Computed values

DFT-PBEsol gives a trigonal Cu4Ag5(10-10) slab in P-3m1 (9.6 Å thin film) a DOS near EF (about ±0.2 eV) of 0.279 states/eV per atom.
DFT (r2SCAN) predicts that a Ge atom occupying a B lattice site in rhombohedral SrB2PtO6 in R-3 (1/8 substitution) has a length of lattice vector a of 4.918 Å, a c-axis lattice parameter of 16.95 Å, an average bond length at the dopant site (3 nearest neighbors) of 1.780 Å and a ΔV/V (per-atom volumes) of 2.646 %.
SevenNet-0 (machine-learned potential) predicts that a neutral Zr-on-Rh antisite defect in tetragonal RhRuZrMg in P4mm (pure-element reservoirs, 32-atom supercell) has a defect formation enthalpy ΔHf of 2.3 eV.
DFT (r2SCAN) gives a neutral Y-on-Sc antisite defect in tetragonal CuScY in I4mm (pure-element reservoirs, 27-atom supercell) a defect formation enthalpy ΔHf of 0.1 eV.
DFT (r2SCAN) predicts that a Se atom occupying a P lattice site in monoclinic CdGePAs in Cc (1/8 substitution) has a length of lattice vector a of 8.322 Å, a length of lattice vector b of 8.341 Å, a c-axis lattice parameter of 6.967 Å, an average bond length at the dopant site (4 nearest neighbors) of 2.635 Å and a ΔV/V (per-atom volumes) of 1.921 %.
DFT (LDA) gives Pb substituting for Bi in IrBiSe in P213 (1 in 8) (remark: doubtful) a ΔE_sub of 0.6 eV.
DFT (r2SCAN) predicts that N substituting for O in Zn2BiSbO6 in R-3 (1 in 18) has a length of lattice vector a of 5.342 Å, a c-axis lattice parameter of 15.67 Å, an average bond length at the dopant site (2 nearest neighbors) of 1.996 Å and a ΔV/V (per-atom volumes) of -1.405 %.
TM gives the (11-20) surface of BaMgCu2 in R-3m (9.0 Å film) a DOS near EF (about ±0.2 eV) of 0.614 states/eV per atom.
DFT (r2SCAN) predicts that Sc5S6 in C2/m has a DOS near EF (about ±0.4 eV) of 0.403 states/eV per atom.
hybrid DFT (HSE06) gives a monoclinic V2Ca2O7(1 1 0) slab in C2/m (5.6 Å thin film) a CBM depth below vacuum of 2.9 eV.
DFT (r2SCAN) predicts that a Te atom occupying a Se lattice site in monoclinic CuSeO4 in C2/c (1/6 substitution) has a total magnetic moment per cell of 6 μB and a max. atomic spin moment ms of 0.696 μB.
DFT (r2SCAN) gives SrZnSi in P63/mmc a length of lattice vector a of 4.274 Å and a c-axis lattice parameter of 9.039 Å. Experimentally, it has a = 4.3, c = 9.02 Å (Ni2In type, X-ray diffraction).